Formula; Case; Functional; Remark; Result
amorphous SiO2 with 4.1 OH per nm²; "tricarbonyl(trimethylenemethane)ruthenium adsorbed on a full inhibitor layer of 1,3-dimethylimidazol-2-ylidene (bound by IMe + H* → C5H9N2*; 0.7 per nm²), 1.45 nm² cell"; transition-state theory on r2SCAN+rVV10; "not checked against measurements; one patch of a glass that a learned potential made; the slab has a lower form; with estimated vibrations"; "Arrhenius E_des for intact molecular desorption at 250 °C 0.60 eV; log10 of the prefactor of molecular desorption in s⁻¹ at 250 °C 17.6; log10 of the first-order rate constant for molecular desorption in s⁻¹ at 150 °C 10.4; log10 of the first-order rate constant for molecular desorption in s⁻¹ at 250 °C 11.8; log10 of the first-order rate constant for molecular desorption in s⁻¹ at 350 °C 12.7"
amorphous Al2O3 with 7.2 OH/nm²; "tricarbonyl(cycloheptatriene)molybdenum adsorbed on a full inhibitor layer of acetic acid (bound by AcOH + OH* → C2H3O2* + H2O; 5.4 per nm²), 1.11 nm² cell"; transition-state theory on HSE06-D3(BJ)//r2SCAN+rVV10; "not checked against measurements; one patch of a glass that a learned potential made; the reference layer relaxed to a lower form; the slab has a lower form; with estimated vibrations"; "Arrhenius E_des for intact molecular desorption at 250 °C 0.61 eV; log10 of the first-order rate constant for molecular desorption in s⁻¹ at 150 °C 10.7; log10 of the first-order rate constant for molecular desorption in s⁻¹ at 250 °C 12.1; log10 of the first-order rate constant for molecular desorption in s⁻¹ at 350 °C 13.0"
clean W(110) surface; tricarbonyl(trimethylenemethane)ruthenium adsorbed, 1.13 nm² cell; transition-state theory on r2SCAN+rVV10; the adsorbed molecule has a nearly broken bond; "Arrhenius E_des for intact molecular desorption at 250 °C 6.28 eV; log10 of the prefactor of molecular desorption in s⁻¹ at 250 °C 20.8; log10 of the first-order rate constant for molecular desorption in s⁻¹ at 150 °C -54.1; log10 of the first-order rate constant for molecular desorption in s⁻¹ at 250 °C -39.7; log10 of the first-order rate constant for molecular desorption in s⁻¹ at 350 °C -30.1; log10 of the first-order rate constant for molecular desorption in s⁻¹ at 450 °C -23.1"
amorphous Ta2O5 with 4.7 OH/nm²; dimethylbis(methylcyclopentadienyl)hafnium adsorbed, 1.27 nm² cell; transition-state theory on ωB97M-V//r2SCAN+rVV10; "not checked against measurements; one patch of a glass that a learned potential made; the slab has a lower form"; "Arrhenius E_des for intact molecular desorption at 250 °C 1.41 eV; log10 of the first-order rate constant for molecular desorption in s⁻¹ at 150 °C 1.5; log10 of the first-order rate constant for molecular desorption in s⁻¹ at 250 °C 4.8; log10 of the first-order rate constant for molecular desorption in s⁻¹ at 350 °C 6.9; log10 of the first-order rate constant for molecular desorption in s⁻¹ at 450 °C 8.5"
clean Ru(0001) surface; trimethylamine adsorbed, 1.01 nm² cell; transition-state theory on r2SCAN+rVV10; -; "Arrhenius E_des for intact molecular desorption at 250 °C 1.45 eV; log10 of the prefactor of molecular desorption in s⁻¹ at 250 °C 17.0; log10 of the first-order rate constant for molecular desorption in s⁻¹ at 150 °C -0.3; log10 of the first-order rate constant for molecular desorption in s⁻¹ at 250 °C 3.0; log10 of the first-order rate constant for molecular desorption in s⁻¹ at 350 °C 5.3; log10 of the first-order rate constant for molecular desorption in s⁻¹ at 450 °C 6.8"
amorphous HfO2 with 6.7 OH per nm²; "MoO2Cl2 adsorbed on a full inhibitor layer of aniline (bound by aniline + OH* → C6H6N* + H2O; 4.2 per nm²), less one molecule per cell,, 1.19 nm² cell"; transition-state theory on rev-vdW-DF2//r2SCAN+rVV10; "not checked against measurements; one patch of a glass that a learned potential made; the adsorbed precursor has a lower state, perhaps behind a barrier; with estimated vibrations"; "Arrhenius E_des for intact molecular desorption at 400 °C 0.86 eV; log10 of the first-order rate constant for molecular desorption in s⁻¹ at 250 °C 10.0; log10 of the first-order rate constant for molecular desorption in s⁻¹ at 400 °C 11.9; log10 of the first-order rate constant for molecular desorption in s⁻¹ at 550 °C 13.0"
bare Cu(111); "dichlorobis(cyclopentadienyl)hafnium adsorbed on a full inhibitor layer of butanethiol (bound by BuSH → C4H9S* + ½ H2; 6.1 per nm²), less one molecule per cell,, 1.48 nm² cell"; transition-state theory on optB88-vdW//r2SCAN+rVV10; "not checked against measurements; with estimated vibrations"; "Arrhenius E_des for intact molecular desorption at 250 °C 0.72 eV; log10 of the first-order rate constant for molecular desorption in s⁻¹ at 150 °C 9.0; log10 of the first-order rate constant for molecular desorption in s⁻¹ at 250 °C 10.7; log10 of the first-order rate constant for molecular desorption in s⁻¹ at 350 °C 11.8"
amorphous Si3N4, surface groups: 4.3 NH2/nm² + 4.3 NH/nm²; (ethylcyclopentadienyl)(pyrrolyl)ruthenium adsorbed, 1.16 nm² cell; transition-state theory on rev-vdW-DF2//r2SCAN+rVV10; "not checked against measurements; one patch of a glass that a learned potential made; the slab has a lower form"; "Arrhenius E_des for intact molecular desorption at 250 °C 0.74 eV; log10 of the first-order rate constant for molecular desorption in s⁻¹ at 150 °C 9.1; log10 of the first-order rate constant for molecular desorption in s⁻¹ at 250 °C 10.8; log10 of the first-order rate constant for molecular desorption in s⁻¹ at 350 °C 11.9; log10 of the first-order rate constant for molecular desorption in s⁻¹ at 450 °C 12.7"
clean TiN(100); "bis(tert-butylimido)bis(dimethylamido)molybdenum adsorbed on a full inhibitor layer of acetic acid (bound by AcOH → C2H3O2* + ½ H2; 5.6 per nm²), less one molecule per cell,, 1.78 nm² cell"; transition-state theory on rev-vdW-DF2//r2SCAN+rVV10; "not checked against measurements; with estimated vibrations"; "Arrhenius E_des for intact molecular desorption at 250 °C 0.83 eV; log10 of the first-order rate constant for molecular desorption in s⁻¹ at 150 °C 9.8; log10 of the first-order rate constant for molecular desorption in s⁻¹ at 250 °C 11.7; log10 of the first-order rate constant for molecular desorption in s⁻¹ at 350 °C 13.0"
bare (001) face of TiSi2 in the C54 structure (Strukturbericht notation); "tricarbonyl(trimethylenemethane)ruthenium adsorbed on a full inhibitor layer of butylphosphonic acid (bound by BuPO3H2 → PC4H10O3* + H*; 3.8 per nm²), 1.57 nm² cell"; transition-state theory on optB88-vdW//r2SCAN+rVV10; "not checked against measurements; the slab has a lower form; with estimated vibrations"; "Arrhenius E_des for intact molecular desorption at 250 °C 0.83 eV; log10 of the first-order rate constant for molecular desorption in s⁻¹ at 150 °C 7.6; log10 of the first-order rate constant for molecular desorption in s⁻¹ at 250 °C 9.5; log10 of the first-order rate constant for molecular desorption in s⁻¹ at 350 °C 10.8"
bare Si(100) slab with buckled Si–Si dimers in p(2×2) periodicity; Si2H6 adsorbed, 1.18 nm² cell; transition-state theory on rev-vdW-DF2//r2SCAN+rVV10; this method missed its lab check on desorption; "Arrhenius E_des for intact molecular desorption at 250 °C 0.51 eV; log10 of the first-order rate constant for molecular desorption in s⁻¹ at 150 °C 9.7; log10 of the first-order rate constant for molecular desorption in s⁻¹ at 250 °C 10.9; log10 of the first-order rate constant for molecular desorption in s⁻¹ at 350 °C 11.6; log10 of the first-order rate constant for molecular desorption in s⁻¹ at 450 °C 12.2"
clean Pt(111) surface; "MoCl5 adsorbed on a full inhibitor layer of 3-hexyne (bound by hexyne → C6H9* + ½ H2; 3.0 per nm²), 1.67 nm² cell"; transition-state theory on rev-vdW-DF2//r2SCAN+rVV10; "not checked against measurements; each molecule is taken to wait as the bound ion; the adsorbed precursor is ionized, so this holds only at about one per cell; with estimated vibrations"; "Arrhenius E_des for intact molecular desorption at 400 °C 1.24 eV; log10 of the first-order rate constant for molecular desorption in s⁻¹ at 250 °C 4.9; log10 of the first-order rate constant for molecular desorption in s⁻¹ at 400 °C 7.6; log10 of the first-order rate constant for molecular desorption in s⁻¹ at 550 °C 9.3"
clean Co(0001) surface; aniline adsorbed, 0.84 nm² cell; transition-state theory on rev-vdW-DF2//r2SCAN+rVV10; this method missed its lab check on desorption; "Arrhenius E_des for intact molecular desorption at 250 °C 1.79 eV; log10 of the first-order rate constant for molecular desorption in s⁻¹ at 150 °C -2.6; log10 of the first-order rate constant for molecular desorption in s⁻¹ at 250 °C 1.5; log10 of the first-order rate constant for molecular desorption in s⁻¹ at 350 °C 4.3; log10 of the first-order rate constant for molecular desorption in s⁻¹ at 450 °C 6.2"
Cu2O(100) slab with 5.6 bridge-bonded OH per nm² (native Cu oxide model); (2,4-dimethylpentadienyl)(ethylcyclopentadienyl)ruthenium adsorbed, 1.43 nm² cell; transition-state theory on rev-vdW-DF2//r2SCAN+rVV10; "not checked against measurements; crowded by its periodic images"; "Arrhenius E_des for intact molecular desorption at 250 °C 0.80 eV; log10 of the first-order rate constant for molecular desorption in s⁻¹ at 150 °C 8.3; log10 of the first-order rate constant for molecular desorption in s⁻¹ at 250 °C 10.2; log10 of the first-order rate constant for molecular desorption in s⁻¹ at 350 °C 11.4; log10 of the first-order rate constant for molecular desorption in s⁻¹ at 450 °C 12.2"
amorphous WO3 with 4.1 OH/nm² (model of the native oxide on W); "bis(ethylcyclopentadienyl)ruthenium adsorbed on a full inhibitor layer of (dimethylamino)trimethylsilane (bound by SiMe3(NMe2) + H* → SiC3H9* + C2H7N; 2.7 per nm²), less one molecule per cell,, 1.46 nm² cell"; transition-state theory on optB88-vdW//r2SCAN+rVV10; "not checked against measurements; one patch of a glass that a learned potential made; with estimated vibrations"; "Arrhenius E_des for intact molecular desorption at 250 °C 1.07 eV; log10 of the first-order rate constant for molecular desorption in s⁻¹ at 150 °C 5.5; log10 of the first-order rate constant for molecular desorption in s⁻¹ at 250 °C 8.0; log10 of the first-order rate constant for molecular desorption in s⁻¹ at 350 °C 9.6"
AlN(0001) with three NH2 and one NH3 per four surface Al atoms; bis(2,4-dimethylpentadienyl)ruthenium adsorbed, 1.00 nm² cell; transition-state theory on ωB97M-V//r2SCAN+rVV10; "not checked against measurements; the polar slab has an unscreened field"; "Arrhenius E_des for intact molecular desorption at 250 °C 0.74 eV; log10 of the first-order rate constant for molecular desorption in s⁻¹ at 150 °C 8.5; log10 of the first-order rate constant for molecular desorption in s⁻¹ at 250 °C 10.2; log10 of the first-order rate constant for molecular desorption in s⁻¹ at 350 °C 11.4; log10 of the first-order rate constant for molecular desorption in s⁻¹ at 450 °C 12.2"
clean Mo(110) surface; "H2 adsorbed on a full inhibitor layer of methoxytrimethylsilane (bound by SiMe3(OMe) → SiC4H11O* + ½ H2; 2.6 per nm²), 1.54 nm² cell"; transition-state theory on rev-vdW-DF2//r2SCAN+rVV10; "r2SCAN+rVV10 missed its lab check on layers' densities and losses; the adsorbed molecule has a nearly broken bond"; "Arrhenius E_des for intact molecular desorption at 250 °C 0.35 eV; log10 of the first-order rate constant for molecular desorption in s⁻¹ at 150 °C 10.4; log10 of the first-order rate constant for molecular desorption in s⁻¹ at 250 °C 11.2; log10 of the first-order rate constant for molecular desorption in s⁻¹ at 350 °C 11.8; log10 of the first-order rate constant for molecular desorption in s⁻¹ at 450 °C 12.1"